Computed values

With DD-PBE0 on HSE06 geometries, we obtain for the Ga_{Zn}-Va_{Zn} complex in B4 ZnO (charge 0, spin 1/2, about C1 symmetry, nucleus: Zn with 4 O at 1.97 to 1.98 Å, 3.55 Å from the atom with the most spin) a ⁶⁷Zn quadrupolar coupling constant CQ of -1.13 MHz and a spin density integrated over the atom's Voronoi cell of -0.001 electrons.
Calculations on N on O's site next to Zn on Ga's site in InGaZnO4 in P2/m (Ga and Zn ordered in rows, charge +3, spin 1/2, on the O site with 1 Ga and 3 In at a mean 2.15 Å, about C1 symmetry, nucleus: Zn with 4 O at 1.88 to 2.07 Å, part of the defect, 2.74 Å from the atom with the most spin) with DD-PBE0 on HSE06 geometries yield a ⁶⁷Zn quadrupolar coupling constant CQ of -30.3 MHz and a spin density integrated over the atom's Voronoi cell of 0.003 electrons.